Task: estimate the a calculation of the electrons' pair interaction (RPA screening on LDA's bands) result for Sr3Ni4Zn4 [I-43m].
Answer: Coulomb parameter μ 0.49